DFT results

Calculations on Cs$_2$AuO$_4$ [I4/mmm, no. 139] (with the lattice vectors of Cs$_2$AuF$_4$) with DFT (PBEsol) yield a mean distance to the nearest neighbour of 2.340 Å and a mean distance from the O site to its first shell of neighbours of 2.188 Å.
With PBE+D3(BJ), we obtain for Hf$_3$Se$_2$Te$_4$ [P3m1, no. 156] (with the lattice vectors of Ti$_3$Se$_2$Te$_4$) a mean distance to the nearest neighbour of 2.731 Å and a mean distance from the Hf site to its 6 nearest neighbours of 2.755 Å.
With DFT (PBEsol), we obtain for VRu$_2$NiSi$_4$ [Pm, no. 6] (with the lattice vectors of HfRu$_2$NiSi$_4$) a mean distance to the nearest neighbour of 2.399 Å and a mean distance from the V site to its 11 nearest neighbours of 2.749 Å.
Calculations on Ti$_2$Co$_2$GeSi [P$\bar{6}$, no. 174] (uniaxially strained by +3% along [0001], zero transverse strain) with r2SCAN meta-GGA yield a mean distance to the nearest neighbour of 2.423 Å, a shortest distance from Ti to its first shell of neighbours of 2.597 Å and a longest distance from Ti to its first shell of neighbours of 3.142 Å.
With DFT (PBEsol), we obtain for Ga$_3$N$_2$As [P6$_3$mc, no. 186] (with the lattice vectors of Ga$_3$N$_2$P) a mean distance to the nearest neighbour of 2.002 Å and a mean distance from the As site to its 4 nearest neighbours of 2.316 Å.
Calculations on hafnium(IV) silicate (HfSiO$_4$) [P$\bar{4}$m2, no. 115] (at a pressure of 20 GPa) with DFT (PBE) (remark: doubtful) yield a mean distance to the nearest neighbour of 1.863 Å.
Calculations on CaPb$_2$Zr$_3$O$_9$ [P4mm, no. 99] (biaxially strained by -1.5% in the (001) plane, cell otherwise fixed) with DFT (PBEsol) yield a mean distance to the nearest neighbour of 2.101 Å, a shortest distance from Ca to its first shell of neighbours of 2.384 Å and a longest distance from Ca to its first shell of neighbours of 2.384 Å.
With DFT (PBE), we obtain for delafossite copper indium oxide (uniaxially strained by -3% along [0001], zero transverse strain) a mean distance to the nearest neighbour of 1.909 Å, a shortest distance from Cu to its first shell of neighbours of 1.815 Å and a longest distance from Cu to its first shell of neighbours of 1.815 Å.
With DFT (PBE), we obtain for HfTa$_3$NbC$_5$ [Imm2, no. 44] (biaxially strained by +1.5% in the (001) plane, cell otherwise fixed) a mean distance to the nearest neighbour of 2.260 Å, a shortest distance from Nb to its first shell of neighbours of 2.266 Å and a longest distance from Nb to its first shell of neighbours of 2.289 Å.
With DFT (PBEsol), we obtain for SnSi$_6$C$_7$ [R3m, no. 160] (uniaxially strained by -2.25% along [0001], zero transverse strain) a mean distance to the nearest neighbour of 1.870 Å, a shortest distance from Si to its first shell of neighbours of 1.817 Å and a longest distance from Si to its first shell of neighbours of 1.913 Å.
Calculations on InScZnO4 [R3m] (on the lattice of InGaZnO4) with DFT (PBEsol) yield a mean distance to the nearest neighbour of 1.977 Å and a mean distance from the Sc site to its 5 nearest neighbours of 1.973 Å.
With DFT (PBEsol), we obtain for copper aluminium ditelluride (CuAlTe$_2$) [P3m1, no. 156] (biaxially strained by +1% in the (0001) plane, cell otherwise fixed) a mean distance to the nearest neighbour of 2.567 Å, a shortest distance from Te to its first shell of neighbours of 2.537 Å and a longest distance from Te to its first shell of neighbours of 2.741 Å.
Calculations on B2 rubidium chloride (biaxially strained by +3% in the (111) plane, cell otherwise fixed) with DFT (PBE) yield a mean distance to the nearest neighbour of 3.464 Å, a shortest distance from Cl to its first shell of neighbours of 3.464 Å and a longest distance from Cl to its first shell of neighbours of 3.557 Å.
With DFT (PBEsol), we obtain for MnNi$_4$Co$_5$ [P3m1, no. 156] (uniaxially strained by +3% along [1$\bar{1}$00], zero transverse strain) a mean distance to the nearest neighbour of 2.432 Å, a shortest distance from Co to its first shell of neighbours of 2.384 Å and a longest distance from Co to its first shell of neighbours of 2.506 Å.
With PBE+D3(BJ), we obtain for Sn$_3$S$_5$Se [P3m1, no. 156] (uniaxially strained by +2% along [11$\bar{2}$0], zero transverse strain) a mean distance to the nearest neighbour of 2.597 Å, a shortest distance from Se to its first shell of neighbours of 2.686 Å and a longest distance from Se to its first shell of neighbours of 2.704 Å.
Calculations on LaYV$_2$O$_6$ [Pmn2$_1$, no. 31] (+1.5% shear, axes [001] and [100]) with DFT (PBEsol) yield a mean distance to the nearest neighbour of 2.049 Å, a shortest distance from V to its first shell of neighbours of 1.971 Å and a longest distance from V to its first shell of neighbours of 2.010 Å.
With PBE+D3(BJ), we obtain for W$_3$MoS$_2$Se$_6$ [P3m1, no. 156] (biaxially strained by +1.6% in the (0001) plane, cell otherwise fixed) a mean distance to the nearest neighbour of 2.504 Å, a shortest distance from Mo to its first shell of neighbours of 2.427 Å and a longest distance from Mo to its first shell of neighbours of 2.540 Å.
Calculations on BeSeO4 [I-4] (on the lattice of BeSO4) with DFT (PBEsol) yield a mean distance to the nearest neighbour of 1.622 Å.
Calculations on ZrSiO4 [I41/amd] (+1.5% biaxial strain in the (001) plane, other dimensions held) with DFT (PBEsol) yield a mean distance to the nearest neighbour of 1.730 Å, a shortest distance from O to its first shell of neighbours of 1.643 Å and a longest distance from O to its first shell of neighbours of 1.643 Å.
With DFT (PBE), we obtain for Ba2Pd4PSb3 [P4mm] (on the lattice of Ba2Pd4PAs3) a mean distance to the nearest neighbour of 2.765 Å and a mean distance from the Sb site to its 5 nearest neighbours of 2.722 Å.
With DFT (PBE), we obtain for LaCuZn [Imm2, no. 44] (with the lattice vectors of CeCuZn) a mean distance to the nearest neighbour of 2.761 Å and a mean distance from the La site to its 14 nearest neighbours of 3.159 Å.
Calculations on Zr3TiN4 [R-3m] (+5.4% shear strain between [1-100] and [0001]) with DFT (PBE) yield a mean distance to the nearest neighbour of 2.217 Å, a shortest distance from Zr to its first shell of neighbours of 2.246 Å and a longest distance from Zr to its first shell of neighbours of 2.340 Å.
With DFT (PBEsol), we obtain for RbGaH4 [I-4m2] (+1.5% shear strain between [001] and [110]) a mean distance to the nearest neighbour of 1.832 Å, a shortest distance from H to its first shell of neighbours of 1.629 Å and a longest distance from H to its first shell of neighbours of 1.629 Å.
With DFT (PBEsol), we obtain for La$_3$AlN [Pm$\bar{3}$m, no. 221] (with the lattice vectors of Er$_3$AlN) a mean distance to the nearest neighbour of 2.555 Å and a mean distance from the La site to its 2 nearest neighbours of 2.360 Å.